wurtzite GaN (P63mc), interstitial N next to interstitial N, charge +1, spin 1/2, about C1 symmetry, nucleus: Ga with 4 N at 1.93 to 1.95 Å, 2.85 Å from the atom with the most spin
functional: PBEsol on HSE06 geometries
⁶⁹Ga quadrupolar coupling constant C_Q: 15.5 MHz
net spin within the atom's Voronoi cell: 0.015 electrons